Simulation summary

rev-vdW-DF2 gives HfNCl (R$\bar{3}$m) (+2.4% (0001) biaxial strain) a calculated band-gap energy of 2.2 eV. Experiment gives unstrained HfNCl (β, R-3m) a band gap of 3.5 eV (indirect, approximate).
PBE gives La$_2$MnAlO$_6$ (P4/mmm) (at a pressure of 8 GPa) a calculated band-gap energy of 0.0 eV.
GW (G0W0@PBE) gives wurtzite GaN (+1.5% (11$\bar{2}$0) biaxial strain) a calculated band-gap energy of 2.4 eV. In the lab, unstrained GaN (2H, P63mc) shows a band gap of 3.4 eV.
PBEsol predicts that ordered W$_{0.5}$Mo$_{0.5}$N (P$\bar{3}$m1) (strained +1.8% in shear between [0001] and [11$\bar{2}$0]) has a calculated band-gap energy of 0.0 eV.
HSE03 predicts that ScCu$_2$InO$_4$ (P$\bar{3}$m1) has a calculated band-gap energy of 2.1 eV.
HSE06 gives pyrochlore Bi$_2$Os$_2$O$_7$ (-0.75% (001) biaxial strain) a calculated band-gap energy of 0.0 eV.
revPBE predicts that TiTa (Pmmn) has a calculated band-gap energy of 0.0 eV.
HSE06@PBE gives chalcopyrite AgGaS$_2$ (I$\bar{4}$2d) a calculated band-gap energy of 2.1 eV. Measurements on it find a band gap of 2.56 eV.
GW (G0W0@PBE) predicts that zinc-blende AlAs (F$\bar{4}$3m) has a calculated band-gap energy of 2.1 eV. When it is measured, the band gap is 2.16 eV (cubic, indirect).
mBJ gives LiAlW2O8 (P2) a calculated band-gap energy of 4.1 eV.
vdW-DF-C09 gives cubic SrTiO$_3$ (Pm$\bar{3}$m) (strained +2.25% in shear between [110] and [001]) a calculated band-gap energy of 1.8 eV. When unstrained SrTiO3 (Pm-3m) is measured, the band gap is 3.2 eV (298 K).
HSE06@PBE predicts that ordered In$_{0.5}$Ga$_{0.5}$Te (P3m1) has a calculated band-gap energy of 0.5 eV.